Simulation summary

According to HSE06, a Sn-on-Al substitution (Sn_{Al}) in hexagonal Al3 Au2 Y1 (P6/mmm) (1/18 substitution) has a density of states within about 0.4 eV of the Fermi energy of 0.251 states/eV per atom.

According to r2SCAN, a Zn-on-Ag substitution (Zn_{Ag}) in monoclinic Ag1 F4 Na1 O4 V2 (P2/c) (1/4 substitution) has a net spin magnetic moment per cell of 1 μB and a maximum atom-resolved spin moment of 0.372 μB.

According to HSE06, a neutral Sr vacancy defect (v_{Sr}) in monoclinic Ba5 Ca5 Sr2 (C2/m) (supercell size: 36 atoms) has a density of states within about 0.4 eV of the Fermi energy of 1.244 states/eV per atom.

According to SevenNet-0 (machine-learned potential), a neutral Ge vacancy defect (v_{Ge}) (site 3 of 4) in trigonal C1 Ge4 Sn3 (P3m1) (vs. pure elements, 32 atoms/cell) (remark: doubtful: it relaxed to a cell whose proportions differ from the given one's by over 8%) has an E_f of 0.29 eV.

At the LDA level, the (11-20) surface of InAl3Sb4 (R3m) (6.6 Å film) (remark: doubtful: it includes the strain energy of another functional's geometry) shows an E_surf of 0.70 J/m^2.

According to HSE06, Mn substituting for Hf in HfSiO4 (I41/amd) (1 in 6) (remark: doubtful) has a calculated maximum gap around the Fermi energy of 1.869 eV. Experimentally, undoped HfSiO4 (amorphous) has a band gap of 6.0 eV.

At the PBEsol level, the (110) face of arsenopyrite-type FeAsSe (t_film = 11.8 Å) shows a maximum atom-resolved spin moment of 0.701 μB.

According to r2SCAN, orthorhombic Cu1 Se1 Y2 (Cmcm) has a formation enthalpy of -1.16 eV atom⁻¹.

According to SG4, the (010) face of orthorhombic Ga1 Rh1 Y1 (Pnma) (t_film = 6.4 Å) has a density of states within about 0.2 eV of the Fermi energy of 0.562 states/eV per atom.

According to PBEsol, orthorhombic As1 Bi3 S6 (Cmc2_1) has a calculated maximum gap around the Fermi energy of 1.126 eV and a calculated highest occupied to lowest unoccupied eigenvalue gap of 1.126 eV.

At the HSE06 level, Sn substituting for Ga in PdGa (P213) (1 in 16) shows a density of states within about 0.4 eV of the Fermi energy of 0.203 states/eV per atom.

According to PBEsol, the (001) face of orthorhombic Cu1 Pt2 (Pnma) (t_film = 8.1 Å) has an E_surf of 1.98 J/m^2.

According to v2-sregTM, tetragonal Cr1 Mn1 V2 (P4/mmm) has a density of states within about 0.4 eV of the Fermi energy of 0.645 states/eV per atom.

At the r2SCAN level, Al substituting for As in Fe3As (Pm-3n) (1 in 8) (remark: doubtful) shows a net spin magnetic moment per cell of 63.87 μB.

At the r2SCAN+SOC level, TiNbV4 (F-43m) shows a density of states within about 0.4 eV of the Fermi energy of 1.661 states/eV per atom.

At the PBEsol+DMFT level, a neutral Sc-on-Ru antisite (Sc_{Ru}) in rhombohedral Co1 Ru3 Sc2 (R-3m) (supercell size: 24 atoms) shows a largest lasting magnetic moment of any d shell in the paramagnetic regime of 0.415 μB and a largest instantaneous d-shell magnetic moment of 1.531 μB.

At the HSE06@PBE level, a 2D form of monoclinic Pt1 S6 Sn2 (C2/m) (1 monolayer) shows an ionization potential (IP) of 6.93 eV.

At the r2SCAN level, Ti4MoAl3 (Cm) shows a lattice constant a of 9.919 Å, a b of 9.190 Å and a unit cell dimension c of 2.830 Å.

At the PBEsol level, a neutral In vacancy defect (v_{In}) (site 4 of 4) in tetragonal In9 Mg2 Sn1 (P4/mmm) (supercell size: 24 atoms) shows a density of states within about 0.4 eV of the Fermi energy of 0.449 states/eV per atom.

At the r2SCAN level, a neutral Se-on-Te antisite (Se_{Te}) (site 1 of 3) in orthorhombic Cd8 Se1 Te7 (Fmm2) (supercell size: 32 atoms) shows an average outward displacement of the defect's nearest neighbors of -0.136 Å and a displacement d_max of the most displaced host atom of 0.148 Å.

According to HSE06, the (110) face of orthorhombic H1 K1 S1 (Pmc2_1) (t_film = 4.1 Å) has an ionization potential (IP) of 4.96 eV.

According to PET-OMat-S (machine-learned potential), hexagonal Bi2 Pt1 Sr6 (P-62m) has a volume of 37.2 Å³ per atom.

According to r2SCAN, a Cu-on-Pt substitution (Cu_{Pt}) (site 2 of 2) in orthorhombic Mg1 Pt4 Sc1 Si2 (Amm2) (1/12 substitution) has a substitution energy of 1.20 eV.

At the HSE06 level, a neutral B vacancy defect (v_{B}) in triclinic Al1 B1 In2 Sb4 (P1) (supercell size: 32 atoms) shows a density of states within about 0.4 eV of the Fermi energy of 0.135 states/eV per atom.

At the MACE-MPA-0 (machine-learned potential) level, monoclinic Cu1 Ga1 S1 Te1 (Cc) shows a formation enthalpy of -0.41 eV atom⁻¹.

According to MS-B86bl, an Ag-on-Pt substitution (Ag_{Pt}) (next to 12 Pt) in cubic Pd1 Pt7 (Fm-3m) (1/28 substitution) (remark: doubtful: it includes the strain energy of another functional's geometry) has a substitution energy of 0.45 eV.

According to GAM, the (100) face of monoclinic In2 Nb5 (C2/m) (t_film = 14.9 Å) (remark: doubtful: it includes the strain energy of another functional's geometry) has an E_surf of 2.42 J/m^2.

At the optPBE-vdW level, the (10-10) face of hexagonal Ag1 Al1 Zr1 (P-62m) (t_film = 11.7 Å) (remark: doubtful: it includes the strain energy of another functional's geometry) shows an E_surf of 1.74 J/m^2.

At the r2SCAN level, monoclinic Ag1 Cl6 Cr1 Tl2 (C2/m) (remark: doubtful: it includes the strain energy of another functional's geometry) shows a formation enthalpy of -1.21 eV atom⁻¹.

According to mBEEF, a neutral Ge vacancy defect (v_{Ge}) in rhombohedral Cl3 Ge1 Na1 (R3c) (vs. pure elements, 30 atoms/cell) (remark: doubtful: it includes the strain energy of another functional's geometry) has an E_f of 1.22 eV.

At the r2SCAN level, monoclinic Al3 Si2 Y2 (C2/m) shows a density of states within about 0.2 eV of the Fermi energy of 0.277 states/eV per atom.

According to PBEsol, orthorhombic Al3 Cu4 Ga1 Y2 (C222) has a density of states within about 0.4 eV of the Fermi energy of 0.487 states/eV per atom.